Bi2CrAlO6 (R3) / PBEsol / bulk elastic modulus: 143 GPa
Zn2SiO4 (Pbam) / rigid-ion Morse (force field) / bulk elastic modulus: 202 GPa
RbKTl2BrCl3 (Pm) / PET-MAD-S 1.6 (machine-learned potential) / heat of formation: -1.68 eV atom⁻¹
Hf5TiS6 (P-62m), +2% biaxial strain in the (0001) plane / r2SCAN / strain along the (0001) plane normal: -1.246 %
BiSbOS2 (P4/nmm), +3% biaxial strain in the (001) plane, other dimensions held / HISS+SOC / computed Eg: 0.69 eV
θ-Al2O3, -1.5% uniaxial strain along [010], other dimensions held / PBEsol / computed minimum direct band gap: 4.996 eV [expt.: unstrained Al2O3 (α, R-3c): band gap 8.7 eV (single crystal)]
NaK2OCl (P4/mbm) / SevenNet-l3i5 (machine-learned potential) / mean atomic volume: 25.1 A^3/atom
Sr3Ga3Ge2SbO14 (P321) / GW (G₀W₀@r2SCAN) / computed minimum direct band gap: 5.712 eV
Cu2GeS3 (P31m) / r2SCAN / density ρ: 4.428 g cm⁻³ / average nearest-neighbor distance: 2.234 Å / lattice parameter a: 6.455 Å / c-axis length: 6.150 Å / average S-site bond length (4 nearest neighbors): 2.294 Å [expt.: Cu2GeS3 (β, cubic, F-43m): density 4.36 g/cm³ (experimental)]
TaNiAs (P63/mmc) / HSE06 / DOS near EF (about ±0.2 eV): 0.250 states/eV per atom / G_Hill: 81.65 GPa / Hill Young's modulus EH: 217.5 GPa / elastic stiffness c11: 350.5 GPa / elastic stiffness c12: 217.5 GPa / elastic stiffness c13: 148.1 GPa
Ta9Sn2Pb (C2/m) / PBEsol / mean atomic volume: 18.3 A^3/atom
AlB2-type NbB2, -1.6% biaxial strain in the (10-10) plane / PBEsol (remark: without LO-TO splitting) / top zone-centre optical mode: 867 cm-1
SrAu4Ag (F-43m) / PBEsol / electrical resistivity at 300 K: 20.1 micro-ohm cm
Mn3Al2Sn (P-3m1) / HSE06 (remark: doubtful: it relaxed to a cell whose proportions differ from the given one's by over 8%) / magnetic moment: 2.00 μB per atom
ZrFe5O3 (P31m) / r2SCAN / heat of formation: -0.97 eV atom⁻¹
Ti3MoCN3 (Pmm2) / PBEsol / heat of formation: -1.36 eV atom⁻¹